Computed values

r²SCAN+U gives Fe$_{2}$OF$_{4}$ [I222] a cell volume per atom of 17.6 Å^3/atom.
r²SCAN+D4 gives CH$_{3}$PCl$_{3}$ [P1] a cell volume per atom of 20.5 Å^3/atom.
r²SCAN+rVV10 gives Hg3Ga4Se9 [C2] a cell volume per atom of 25.7 Å^3/atom.
r²SCAN+rVV10 predicts that LaAcFe$_{2}$O$_{6}$ [R$\bar{3}$] has a cell volume per atom of 12.2 Å^3/atom.
r²SCAN+rVV10 predicts that Pb$_{4}$SnSe$_{5}$ [R$\bar{3}$m] has a cell volume per atom of 28.5 Å^3/atom.
r2SCAN gives W$_{9}$O$_{24}$Cl$_{5}$ [P2] a cell volume per atom of 22.0 Å^3/atom.
r2SCAN gives CaLa$_{2}$TaSb$_{5}$ [Cmcm] a cell volume per atom of 27.8 Å^3/atom.
r2SCAN predicts that KLu2F7 [Cmmm] has a cell volume per atom of 16.2 Å^3/atom.